{"formula": "TiSi contact to InAs(110)", "xc": "r²SCAN with HSE06 band edges", "remark": "this method failed a lab check: a barrier's change between two contacts on one III–V crystal; this method failed a lab check: a barrier's change between two nitrides or other such compounds on Si or Ge", "n-SBH [eV]": -0.38, "p-SBH [eV]": 0.63}
{"formula": "Er5Ga3 contact to AlN(000-1)", "xc": "r²SCAN with HSE06 band edges", "remark": "this method failed its lab check; 4f levels left out", "n-SBH [eV]": 1.97, "p-SBH [eV]": 3.64}
{"formula": "VAu2 contact to AlN(0001)", "xc": "r²SCAN with HSE06 band edges", "remark": "this method failed its lab check", "n-SBH [eV]": 2.64, "p-SBH [eV]": 2.97}
{"formula": "Pd(111) on top of GaPO4(01−12)", "xc": "r²SCAN+rVV10 with HSE06 band edges", "n-SBH [eV]": 2.84}
{"formula": "monolayer MoTe2 on TiSe2", "xc": "r²SCAN+rVV10 with HSE06 band edges", "remark": "this method failed a lab check: a barrier's change between two contacts, against spectra", "n-SBH [eV]": 1.365, "p-SBH [eV]": 0.011}
{"formula": "Sc5Si3 contact to AlN(000-1)", "xc": "r²SCAN with HSE06 band edges", "remark": "this method failed its lab check", "n-SBH [eV]": 2.63, "p-SBH [eV]": 2.98}
{"formula": "Cr(110) on MgSiN2(100) (β-NaFeO2 structure)", "xc": "r²SCAN+rVV10 with HSE06 band edges", "n-SBH [eV]": 2.75}
{"formula": "Ca0.6Hf0.4O1.4/monolayer MoTe2", "xc": "r²SCAN with hybrid band edges", "remark": "a learned potential made the glass; this method failed its lab check", "ΔE_c (Ca0.6Hf0.4O1.4 minus MoTe2) [eV]": 2.956, "ΔE_v (barrier for holes from MoTe2 into Ca0.6Hf0.4O1.4) [eV]": 1.628}
{"formula": "delafossite PtCoO2(01-12)/tetragonal ZnGeP2(101)", "xc": "r²SCAN+rVV10 with HSE06 band edges", "remark": "this method failed a lab check: a barrier's change between two metals on one substrate", "n-SBH [eV]": 1.30, "p-SBH [eV]": 0.56}
{"formula": "P6222 NbSi2(0001) on P21 AsS2(100)", "xc": "r²SCAN+rVV10 with HSE06 band edges", "remark": "this method failed a lab check: a barrier's change between two metals on one substrate", "n-SBH [eV]": 0.80, "p-SBH [eV]": 1.25}
{"formula": "P-6m2 TaN(11-20) on Pnma BaCO3(100)", "xc": "r²SCAN+rVV10 with HSE06 band edges", "remark": "this method failed a lab check: a barrier's change between two metals on one substrate", "n-SBH [eV]": 1.95, "p-SBH [eV]": 4.32}
{"formula": "fcc Pt(110)/tetragonal CuInS2(110)", "xc": "r²SCAN+rVV10 with HSE06 band edges", "remark": "this method failed a lab check: a barrier's change between two metals on one substrate", "n-SBH [eV]": 0.12, "p-SBH [eV]": 1.07}
{"formula": "Au(111) on top of Li2SiO3(100)", "xc": "r²SCAN+rVV10 with HSE06 band edges", "n-SBH [eV]": 4.40}
{"formula": "YNi contact to GaN(000-1)", "xc": "r²SCAN with HSE06 band edges", "remark": "this method failed its lab check", "n-SBH [eV]": 0.52, "p-SBH [eV]": 2.63}
{"formula": "P63/mmc Ti(10-10) on Pnma GeSe(100)", "xc": "r²SCAN+rVV10 with HSE06 band edges", "remark": "this method failed a lab check: a barrier's change between two metals on one substrate", "n-SBH [eV]": 0.76, "p-SBH [eV]": 0.57}
{"formula": "CaSi on AlP(001)", "xc": "r²SCAN with HSE06 band edges", "remark": "this method failed a lab check: a barrier's change between two contacts on one III–V crystal; this method failed a lab check: a barrier's change between two nitrides or other such compounds on Si or Ge", "n-SBH [eV]": 0.51, "p-SBH [eV]": 1.75}